Calculated properties

Compound  Symmetry  Case  measured  Method  Remark  Effective mass of electrons [m_e]
HfTi3O8  Cm  -3.6% biaxial strain in the (001) plane, other dimensions held  -  DFT (PBEsol)  doubtful  1.73
rhombohedral Al3As4Ga2Sb  R3m, #160  -  -  DFT (PBEsol)  doubtful: the gap is so narrow that the bands may be inverted  0.05
cubic perovskite Br3CsPb  -  -  -  r2SCAN meta-GGA  -  0.23
In3AlP4  P-43m  -  -  WC  -  0.11
rhombohedral AlO3Y  R3, #146  -  -  DFT (PBE)  -  0.53
CdIn2S4  Fd-3m  -  electron mass = 0.3 m_e (density-of-states, Seebeck effect)  mBJ  -  0.21
trigonal CsI2K  P-3m1, #164  -  -  r2SCAN meta-GGA  -  0.36
monoclinic AlO3Sc  C2/m, #12  -  -  DFT (PBEsol)  doubtful  1.29
trigonal AlAsIn2P2  P3m1, #156  (0001) biaxial strain, ε = +3%  -  DFT-LDA  -  0.04
Na2PtO2  Immm  +2.4% biaxial strain in the (001) plane, other dimensions held  -  DFT (PBE)  -  0.90
WMoSe2Te2  Cm  -  -  DFT-LDA  -  0.52
wolframite-type MgO4W  P2/c, #13  (100) biaxial strain, ε = +0.8%  -  r2SCAN meta-GGA  -  2.28
monoclinic GeSi3  Cm, #8  uniaxial strain ε = +0.5% along [100]  -  DFT (PBEsol)  doubtful  0.27
cubic LaNaO6SrTe  F-43m, #216  -  -  r2SCAN meta-GGA  doubtful  5.02
α-cristobalite-like CO2  -  uniaxial strain ε = +0.5% along [001]  -  DFT (PBE)  -  1.01
orthorhombic Ca2O9SrTi3  Amm2, #38  uniaxial strain ε = -3% along [100]  -  DFT (PBEsol)  -  0.68
GeO  Cmc21  -  -  DFT-LDA  -  0.34
cubic O3PbSi  Pm-3m, #221  (111) biaxial strain, ε = -1.6%  -  PBE+SOC  -  0.30
SnSiO4  C2  -  -  DFT (PBE)  -  0.64
rhombohedral Li2NbO6Ta  R3, #146  at p = 4.5 GPa  -  DFT-LDA  doubtful: the result may have an error that comes from the set-up or the analysis  1.22
Ga4Se3Te3  -  2D form, in the Sb4Se3Te3 lattice  -  revTPSS  doubtful: a control may not isolate what it is meant to, or may not be quite as described  0.18
trigonal BN2Sc  P3m1, #156  -  -  LDA+SOC  doubtful  0.91
trigonal MoS2Se2W  P3m1, #156  (0001) plane strained biaxially by +1.5%, remaining dimensions unchanged  -  PBE+D3(BJ)  doubtful  0.62
rhombohedral Hf3N8Si3  R3, #146  -  -  revPBE  -  1.01